Simulation summary

[r²SCAN] La12Co6Ag (Im-3): Weiss temperature θW = 136 K
[r²SCAN] Y3Sc2Ge3 (P63/mcm): Weiss temperature θW = 59 K
[r²SCAN] MgNiCo5O12 (P1): Weiss temperature θW = -35 K
[r²SCAN] BiRu2O6 (P-31m): Weiss temperature θW = 149 K
[r2SCAN+U+rVV10] K2CuMnCl5 (Cmc21): Weiss temperature θW = 0.55 K
[r2SCAN+U] EuCuAs (P63/mmc): Weiss temperature θW = 16 K
[r2SCAN+U] Eu(NH3)2Br2 (C2/m): Weiss temperature θW = 2.0 K
[r²SCAN] La2Mn2Si2N (C2/m): Weiss temperature θW = -499 K
[r²SCAN] Hf3Co2NiGa3 (P-62m): Weiss temperature θW = 152 K, spin-wave bandwidth = 576 meV, maximum magnon velocity = 140 km/s, minimum spin-wave velocity = 66 km/s
[r²SCAN] Ba3Fe2NbO9 (P-3m1): Weiss temperature θW = 172 K
[r²SCAN] Fr2NiCrS4 (P-1): Weiss temperature θW = -203 K
[r²SCAN] V4ZnC2Sb (P-6m2): Weiss temperature θW = 7.7 K
[r2SCAN+U] Na4EuSi2Se6 (C2): Weiss temperature θW = 0.015 K
[r2SCAN+U] EuC2 (I4/mmm): Weiss temperature θW = 41 K [measured: EuC2 (phase not stated): Curie-Weiss temperature 14 K]
[r2SCAN+U] Eu2BN2Br (R-3m): Weiss temperature θW = 18 K
[r²SCAN] Cs2V3MoF12 (R-3m): Weiss temperature θW = 114 K
[r2SCAN+U] CsRbEu2Bi2 (P4mm): Weiss temperature θW = -20 K
[r²SCAN] Y5Zn2Bi (I4/mcm): Weiss temperature θW = 6.3 K
[r²SCAN] CoCuAs (P4/nmm): Weiss temperature θW = 54 K
[r²SCAN] TiCoIrGa (F-43m): Weiss temperature θW = 280 K
[r²SCAN] iron tetraboride (P63/mmc): Weiss temperature θW = 264 K
[r²SCAN] LaFe2Al2B (P4/mmm): Weiss temperature θW = -67 K
[r2SCAN+U] EuMn(CO3)2 (R-3): Weiss temperature θW = -6.6 K
[r²SCAN] Mn2FeWO6 (P1): Weiss temperature θW = -203 K
[r²SCAN] Y2CoCu (Amm2): Weiss temperature θW = 384 K
[r²SCAN] YFe2Al2B (P4/mmm): Weiss temperature θW = -104 K
[r²SCAN] NaLiCoO3 (C2/c): Weiss temperature θW = -99 K
[r²SCAN] Ba2Mn2P2N (C2/m): Weiss temperature θW = -499 K
[r²SCAN] ScNb4Mn5 (P4/mmm): Weiss temperature θW = 953 K
[r²SCAN] CsNa4Cu3Cl12 (Im-3): Weiss temperature θW = 4.6 K
[r²SCAN] Zr2CoSi (Amm2): Weiss temperature θW = -144 K
[r²SCAN] MnIrO6 (C2): Weiss temperature θW = -440 K